Calculated properties

## Au2Ga2Sb (P-3m1)
r2SCAN meta-GGA results
shear modulus G: 22 GPa
Young's modulus (Y): 61 GPa

## Nb₅TiC₄ (C2/m, #12)
r2SCAN meta-GGA results
formation energy: -0.66 eV per atom